Relaxed structures from a DFT study of Mn on Ga's site at the Ga core of the Lomer edge dislocation in GaAs (F-43m)

They can include metastable forms and reference structures, such as a clean host or a free molecule. Learned potentials proposed many of the starting structures, and made any amorphous part.

The defect in the dipole's cell (As280Ga279Mn, charge -1, net moment 5 μB), relaxed in r2SCAN:
560
Lattice="19.9079 -20.1493 -2.0116 19.9108 20.1493 1.9971 0 0 16.0337" pbc="T T T"
Ga 19.949 -18.004 -0.007
As 22.04 -16.566 -0.008
As 18.072 -16.513 -0.008
Ga 24.428 -12.283 -0.009
Ga 20.437 -12.249 -0.008
Ga 16.544 -12.14 -0.006
Ga 12.631 -11.977 -0.005
As 26.504 -10.878 -0.01
As 18.53 -10.753 -0.007
As 22.451 -10.814 -0.009
As 10.614 -10.674 -0.004
As 14.637 -10.677 -0.006
Ga 8.642 -6.668 -0.003
Ga 12.612 -6.662 -0.006
Ga 16.5 -6.551 -0.006
Ga 20.359 -6.472 -0.009
Ga 24.369 -6.464 -0.01
Ga 28.463 -6.376 -0.011
Ga 32.58 -6.378 -0.012
As 10.624 -5.356 -0.004
As 6.732 -5.222 -0.003
As 14.509 -5.208 -0.004
As 18.36 -5.031 -0.008
As 22.314 -5.026 -0.009
As 26.352 -4.974 -0.01
As 34.694 -4.976 -0.012
As 30.523 -4.854 -0.011
Ga 9.395 -1.247 -0.003
Ga 11.828 -1.188 -0.004
Ga 5.562 -0.817 -0.001
Mn 15.478 -0.847 -0.007
Ga 1.544 -0.742 0
Ga 19.644 -0.727 -0.008
Ga 23.715 -0.696 -0.009
Ga 37.325 -0.698 -0.014
Ga 27.811 -0.62 -0.01
Ga 33.233 -0.621 -0.012
As 19.555 -19.406 1.997
Ga 18.29 -15.096 1.997
Ga 22.255 -15.142 1.996
As 20.326 -13.674 1.996
As 24.342 -13.737 1.995
As 16.475 -13.519 1.998
Ga 18.528 -9.357 1.998
Ga 22.451 -9.367 1.995
Ga 26.494 -9.389 1.995
Ga 30.521 -9.401 1.994
Ga 10.619 -9.328 1.999
Ga 14.628 -9.329 1.998
As 8.61 -8.013 2
As 12.626 -8.013 1.996
As 16.578 -7.93 1.996
As 20.472 -7.902 1.995
As 24.46 -7.927 1.994
As 28.508 -7.873 1.994
Ga 10.641 -4.013 1.995
Ga 6.852 -3.863 2.003
Ga 14.428 -3.846 2.013
Ga 18.159 -3.642 2.025
Ga 22.118 -3.59 1.994
Ga 26.213 -3.518 1.994
Ga 34.831 -3.52 1.992
Ga 30.52 -3.359 1.993
As 8.798 -2.515 2.005
As 12.465 -2.495 1.987
As 5.128 -2.212 2.002
As 16.165 -2.228 1.994
As 20.043 -2.152 1.989
As 24.054 -2.119 1.994
As 36.994 -2.118 1.99
As 28.219 -2.024 1.993
As 32.827 -2.023 1.992
Ga 8.179 1.919 2.004
Ga 12.982 1.947 1.999
Ga 4.052 2.099 2.004
Ga 17.176 2.065 1.959
Ga 21.18 2.14 1.989
Ga 25.122 2.204 1.994
Ga 35.922 2.206 1.99
Ga 28.791 2.677 1.992
Ga 32.26 2.683 1.992
As 10.578 3.141 2.017
As 6.232 3.47 2.003
As 14.979 3.457 1.999
As 19.084 3.575 1.998
As 23.06 3.632 1.996
As 26.767 3.928 1.994
As 34.282 3.933 1.992
As 30.523 4.276 1.993
Ga 8.592 7.726 2.002
Ga 12.628 7.714 2
Ga 16.709 7.859 1.996
Ga 20.702 7.896 1.996
Ga 24.597 8.006 1.995
Ga 28.511 8.17 1.994
As 10.613 9.245 2.001
As 14.628 9.263 1.999
As 18.687 9.334 1.998
As 22.61 9.394 1.995
As 26.504 9.471 1.995
Ga 24.65 13.587 1.995
Ga 16.766 13.679 1.999
Ga 20.778 13.674 1.997
As 18.826 15.122 1.998
As 22.791 15.113 1.996
Ga 19.95 -18.004 4.001
As 22.044 -16.567 4
As 18.073 -16.513 4
Ga 24.429 -12.283 4
Ga 20.438 -12.25 4.001
Ga 16.544 -12.141 4.002
Ga 12.63 -11.978 4.003
As 26.505 -10.878 4
As 18.53 -10.755 4.001
As 22.451 -10.814 3.999
As 10.614 -10.673 4.003
As 14.637 -10.678 4.001
Ga 8.642 -6.668 4.003
Ga 12.6 -6.677 4.006
Ga 16.498 -6.565 4.005
Ga 20.374 -6.488 4.007
Ga 24.372 -6.465 3.998
Ga 28.464 -6.376 3.998
Ga 32.581 -6.378 3.996
As 10.623 -5.354 3.999
As 6.73 -5.224 4.007
As 14.501 -5.231 4.006
As 18.371 -5.059 4.014
As 22.316 -5.028 3.998
As 26.353 -4.974 3.998
As 34.694 -4.975 3.996
As 30.523 -4.854 3.997
Ga 9.413 -1.233 4.003
Ga 11.849 -1.231 3.996
Ga 15.701 -0.868 3.985
Ga 5.562 -0.819 4.007
Ga 1.544 -0.742 4.008
Ga 19.682 -0.748 3.992
Ga 23.719 -0.699 3.997
Ga 37.325 -0.699 3.995
Ga 27.812 -0.621 3.997
Ga 33.232 -0.621 3.996
As 7.755 0.531 4.006
As 13.494 0.535 3.982
As 3.68 0.694 4.008
As 17.551 0.689 3.993
As 21.58 0.741 3.997
As 25.618 0.815 3.999
As 35.43 0.817 3.994
As 29.283 1.339 3.997
As 31.771 1.345 3.996
Ga 10.595 4.652 4.015
Ga 6.398 4.912 4.008
Ga 14.831 4.902 3.994
Ga 18.882 5.001 3.996
Ga 22.848 5.05 3.999
Ga 26.678 5.303 3.998
Ga 34.372 5.307 3.996
Ga 30.525 5.577 3.997
As 8.568 6.229 4.011
As 12.647 6.213 4.006
As 16.793 6.41 4.003
As 20.811 6.474 4.002
As 24.663 6.628 3.999
As 28.514 6.835 3.998
As 32.534 6.836 3.996
Ga 14.641 10.752 4.003
Ga 18.689 10.78 4.002
Ga 22.614 10.789 4
Ga 26.519 10.819 3.999
As 16.678 12.219 4.003
As 20.673 12.25 4.001
As 24.566 12.217 3.999
As 12.629 12.274 4.004
Ga 22.99 16.527 4
Ga 19.016 16.554 4.002
As 21.097 18.001 4.001
As 19.556 -19.406 6.005
Ga 18.29 -15.097 6.005
Ga 22.257 -15.143 6.004
As 20.328 -13.675 6.004
As 24.346 -13.739 6.002
As 16.475 -13.52 6.006
Ga 18.529 -9.363 6.007
Ga 22.455 -9.372 6.006
Ga 26.493 -9.388 6.003
Ga 30.522 -9.4 6.001
Ga 10.614 -9.334 6.01
Ga 14.625 -9.335 6.007
As 8.61 -8.012 6.008
As 12.621 -8.021 6.009
As 16.577 -7.938 6.007
As 20.475 -7.91 6.009
As 24.459 -7.926 6.003
As 28.509 -7.873 6.002
Ga 10.624 -4.025 6.006
Ga 6.853 -3.86 6.009
Ga 14.392 -3.867 6.008
Ga 18.162 -3.633 6.006
Ga 22.123 -3.597 6.002
Ga 26.213 -3.519 6.002
Ga 34.83 -3.52 6
Ga 30.52 -3.36 6.001
As 8.798 -2.507 6.007
As 12.448 -2.51 6.004
As 5.126 -2.212 6.011
As 16.116 -2.22 6.014
As 20.046 -2.15 6.002
As 24.053 -2.118 6.003
As 36.993 -2.118 5.999
As 28.218 -2.024 6.002
As 32.827 -2.023 6
Ga 8.191 1.914 6.01
Ga 13.065 1.895 5.994
Ga 4.056 2.098 6.012
Ga 17.181 2.087 5.996
Ga 21.188 2.141 6.002
Ga 25.125 2.204 6.003
Ga 35.923 2.206 5.998
Ga 28.792 2.678 6.001
Ga 32.259 2.682 6
As 10.614 3.11 6.007
As 6.241 3.466 6.01
As 14.996 3.466 6.004
As 19.096 3.581 6.004
As 23.065 3.634 6.005
As 26.769 3.929 6.002
As 34.282 3.932 6
As 30.524 4.276 6.001
Ga 8.592 7.727 6.014
Ga 12.631 7.715 6.008
Ga 16.71 7.862 6.006
Ga 20.703 7.897 6.005
Ga 24.597 8.007 6.003
Ga 28.511 8.17 6.001
As 10.614 9.245 6.01
As 14.629 9.264 6.008
As 18.689 9.336 6.007
As 22.611 9.395 6.004
As 26.504 9.471 6.003
Ga 24.648 13.586 6.004
Ga 16.766 13.68 6.007
Ga 20.778 13.674 6.005
As 18.826 15.122 6.006
As 22.79 15.113 6.005
Ga 19.95 -18.004 8.01
As 22.044 -16.567 8.008
As 18.073 -16.513 8.009
Ga 20.438 -12.253 8.009
Ga 24.431 -12.287 8.007
Ga 16.544 -12.143 8.01
Ga 12.629 -11.98 8.012
As 26.505 -10.879 8.004
As 18.531 -10.759 8.01
As 22.454 -10.82 8.007
As 10.612 -10.677 8.013
As 14.636 -10.682 8.011
Ga 8.639 -6.671 8.014
Ga 12.598 -6.676 8.011
Ga 16.497 -6.567 8.01
Ga 20.368 -6.481 8.008
Ga 24.372 -6.467 8.007
Ga 28.464 -6.376 8.006
Ga 32.581 -6.378 8.005
As 10.619 -5.357 8.013
As 6.731 -5.221 8.014
As 14.503 -5.228 8.012
As 18.359 -5.045 8.009
As 22.315 -5.028 8.008
As 26.353 -4.974 8.006
As 34.694 -4.975 8.005
As 30.523 -4.854 8.006
Ga 9.408 -1.236 8.013
Ga 11.844 -1.24 8.012
Ga 5.562 -0.819 8.015
Ga 15.684 -0.832 8.009
Ga 1.545 -0.742 8.016
Ga 19.687 -0.748 8.009
Ga 23.721 -0.7 8.008
Ga 37.325 -0.699 8.003
Ga 27.813 -0.621 8.006
Ga 33.232 -0.621 8.005
As 7.756 0.532 8.015
As 13.489 0.529 8.011
As 3.68 0.694 8.016
As 17.555 0.693 8.009
As 21.582 0.742 8.008
As 25.618 0.815 8.008
As 35.43 0.817 8.003
As 29.283 1.34 8.006
As 31.771 1.345 8.005
Ga 10.614 4.629 8.013
Ga 6.403 4.91 8.014
Ga 14.832 4.902 8.011
Ga 18.884 5.002 8.01
Ga 22.849 5.051 8.009
Ga 26.678 5.303 8.006
Ga 34.372 5.306 8.004
Ga 30.525 5.576 8.005
As 8.579 6.217 8.013
As 12.651 6.211 8.012
As 16.794 6.41 8.011
As 20.812 6.475 8.009
As 24.665 6.629 8.008
As 28.514 6.835 8.006
As 32.534 6.836 8.004
Ga 14.642 10.754 8.012
Ga 18.69 10.781 8.011
Ga 22.614 10.789 8.009
Ga 26.519 10.819 8.007
As 16.679 12.22 8.011
As 24.566 12.217 8.008
As 12.63 12.275 8.012
As 20.673 12.25 8.009
Ga 22.988 16.526 8.009
Ga 19.015 16.554 8.01
As 21.097 18.001 8.009
As 19.556 -19.406 10.014
Ga 18.29 -15.097 10.014
Ga 22.255 -15.143 10.013
As 20.326 -13.675 10.014
As 24.343 -13.738 10.012
As 16.475 -13.52 10.016
Ga 18.529 -9.363 10.013
Ga 22.456 -9.373 10.009
Ga 26.495 -9.39 10.01
Ga 30.522 -9.402 10.009
Ga 10.614 -9.334 10.016
Ga 14.625 -9.335 10.014
As 8.609 -8.012 10.02
As 12.621 -8.021 10.014
As 16.577 -7.938 10.014
As 20.476 -7.911 10.008
As 24.461 -7.928 10.011
As 28.509 -7.874 10.01
Ga 10.623 -4.025 10.019
Ga 6.853 -3.86 10.018
Ga 14.392 -3.867 10.018
Ga 18.162 -3.633 10.011
Ga 22.123 -3.597 10.013
Ga 26.213 -3.519 10.011
Ga 34.83 -3.52 10.009
Ga 30.52 -3.36 10.01
As 8.798 -2.507 10.018
As 12.447 -2.51 10.021
As 5.126 -2.212 10.02
As 16.116 -2.22 10.005
As 20.046 -2.15 10.016
As 24.053 -2.118 10.013
As 36.993 -2.118 10.007
As 28.218 -2.024 10.011
As 32.827 -2.024 10.009
Ga 8.191 1.914 10.02
Ga 13.065 1.895 10.028
Ga 4.056 2.098 10.021
Ga 17.182 2.087 10.021
Ga 21.188 2.141 10.015
Ga 25.126 2.204 10.013
Ga 35.923 2.206 10.007
Ga 28.792 2.678 10.011
Ga 32.259 2.682 10.009
As 10.615 3.109 10.019
As 6.241 3.467 10.018
As 14.996 3.466 10.018
As 19.096 3.581 10.015
As 23.065 3.635 10.014
As 26.769 3.929 10.011
As 34.282 3.933 10.009
As 30.524 4.276 10.01
Ga 8.592 7.726 10.013
Ga 12.632 7.715 10.017
Ga 16.71 7.862 10.016
Ga 20.703 7.897 10.014
Ga 24.598 8.007 10.012
Ga 28.509 8.168 10.011
As 10.615 9.245 10.016
As 14.63 9.264 10.015
As 18.689 9.336 10.015
As 22.61 9.395 10.012
As 26.504 9.472 10.012
Ga 24.649 13.587 10.012
Ga 16.766 13.68 10.016
Ga 20.778 13.674 10.014
As 18.826 15.122 10.015
As 22.79 15.113 10.013
Ga 19.949 -18.004 12.018
As 22.041 -16.567 12.017
As 18.072 -16.513 12.018
Ga 24.428 -12.284 12.016
Ga 20.437 -12.25 12.017
Ga 16.543 -12.141 12.019
Ga 12.63 -11.978 12.021
As 26.504 -10.879 12.014
As 18.53 -10.755 12.019
As 22.451 -10.814 12.016
As 10.614 -10.674 12.023
As 14.636 -10.678 12.02
Ga 8.642 -6.668 12.025
Ga 12.6 -6.677 12.017
Ga 16.497 -6.564 12.016
Ga 20.374 -6.489 12.009
Ga 24.372 -6.467 12.015
Ga 28.464 -6.377 12.014
Ga 32.58 -6.379 12.013
As 10.623 -5.354 12.026
As 6.73 -5.224 12.021
As 14.501 -5.23 12.02
As 18.371 -5.06 12.003
As 22.317 -5.028 12.018
As 26.354 -4.975 12.015
As 34.694 -4.976 12.013
As 30.523 -4.854 12.014
Ga 9.413 -1.233 12.023
Ga 11.85 -1.231 12.029
Ga 15.702 -0.866 12.034
Ga 5.562 -0.819 12.024
Ga 1.544 -0.742 12.025
Ga 19.683 -0.748 12.026
Ga 23.719 -0.699 12.018
Ga 37.325 -0.698 12.012
Ga 27.812 -0.62 12.015
Ga 33.232 -0.621 12.013
As 7.755 0.531 12.023
As 13.494 0.536 12.04
As 3.68 0.694 12.025
As 17.552 0.69 12.025
As 21.58 0.742 12.02
As 25.618 0.815 12.017
As 35.43 0.817 12.011
As 29.283 1.339 12.015
As 31.772 1.345 12.014
Ga 10.595 4.652 12.011
Ga 6.398 4.911 12.022
Ga 14.831 4.901 12.028
Ga 18.882 5.001 12.024
Ga 22.848 5.05 12.019
Ga 26.678 5.302 12.016
Ga 34.371 5.306 12.013
Ga 30.524 5.576 12.015
As 8.568 6.229 12.016
As 12.647 6.213 12.019
As 16.793 6.41 12.019
As 20.811 6.474 12.018
As 24.664 6.628 12.016
As 28.514 6.834 12.016
As 32.534 6.836 12.014
Ga 14.641 10.752 12.021
Ga 18.689 10.78 12.02
Ga 22.613 10.788 12.017
Ga 26.519 10.819 12.017
As 16.678 12.219 12.02
As 20.672 12.25 12.018
As 24.565 12.216 12.015
As 12.63 12.274 12.021
Ga 22.988 16.526 12.018
Ga 19.015 16.554 12.019
As 21.097 18.001 12.018
As 19.555 -19.406 14.022
Ga 18.289 -15.096 14.022
Ga 22.254 -15.142 14.021
As 20.326 -13.673 14.022
As 24.341 -13.736 14.02
As 16.475 -13.519 14.024
Ga 18.528 -9.357 14.022
Ga 22.451 -9.367 14.021
Ga 26.493 -9.389 14.019
Ga 30.521 -9.401 14.018
Ga 10.619 -9.329 14.027
Ga 14.628 -9.329 14.024
As 8.61 -8.013 14.027
As 12.625 -8.013 14.026
As 16.578 -7.93 14.025
As 20.472 -7.902 14.022
As 24.46 -7.927 14.02
As 28.508 -7.874 14.019
Ga 10.641 -4.014 14.031
Ga 6.853 -3.863 14.024
Ga 14.428 -3.843 14.015
Ga 18.159 -3.642 13.992
Ga 22.119 -3.591 14.021
Ga 26.213 -3.518 14.019
Ga 34.831 -3.52 14.017
Ga 30.52 -3.359 14.018
As 8.799 -2.514 14.021
As 12.465 -2.494 14.039
As 5.128 -2.212 14.029
As 16.167 -2.226 14.025
As 20.044 -2.153 14.029
As 24.055 -2.119 14.022
As 36.994 -2.118 14.016
As 28.219 -2.024 14.019
As 32.827 -2.023 14.017
Ga 8.178 1.918 14.025
Ga 12.98 1.949 14.022
Ga 4.052 2.099 14.029
Ga 21.18 2.141 14.028
Ga 25.122 2.204 14.023
Ga 35.922 2.206 14.016
Ga 28.791 2.676 14.02
Ga 32.26 2.683 14.018
As 10.577 3.141 14.009
As 6.233 3.469 14.027
As 14.98 3.457 14.023
As 19.084 3.575 14.022
As 23.06 3.632 14.022
As 26.767 3.928 14.02
As 34.282 3.933 14.017
As 30.523 4.276 14.019
Ga 8.592 7.726 14.025
Ga 12.628 7.714 14.025
Ga 16.709 7.859 14.025
Ga 20.702 7.896 14.023
Ga 24.597 8.007 14.021
Ga 28.511 8.17 14.02
As 10.613 9.245 14.025
As 14.628 9.262 14.025
As 18.687 9.334 14.024
As 22.61 9.394 14.021
As 26.504 9.471 14.02
Ga 24.648 13.586 14.019
Ga 16.766 13.679 14.024
Ga 20.778 13.674 14.023
As 18.826 15.122 14.023
As 22.79 15.113 14.022
Ga 17.177 2.064 14.061
As 7.754 0.533 16.032
As 13.384 0.648 16.027
As 17.494 0.625 16.026
As 3.678 0.694 16.033
As 21.572 0.731 16.025
As 25.617 0.813 16.025
As 35.43 0.817 16.02
As 29.284 1.337 16.023
As 31.774 1.346 16.022
Ga 10.598 4.645 16.03
Ga 6.396 4.912 16.032
Ga 14.825 4.894 16.028
Ga 18.881 4.996 16.027
Ga 22.847 5.05 16.026
Ga 26.678 5.302 16.024
Ga 34.372 5.307 16.021
Ga 30.525 5.577 16.023
As 8.569 6.226 16.03
As 12.645 6.212 16.029
As 16.79 6.405 16.028
As 20.808 6.472 16.026
As 24.663 6.628 16.024
As 28.514 6.835 16.024
As 32.534 6.836 16.022
Ga 14.641 10.752 16.029
Ga 18.689 10.78 16.027
Ga 22.614 10.789 16.025
Ga 26.519 10.818 16.024
As 16.678 12.219 16.028
As 20.673 12.25 16.026
As 24.566 12.217 16.024
As 12.629 12.274 16.029
Ga 22.99 16.527 16.026
Ga 19.016 16.554 16.027
As 21.098 18.001 16.026
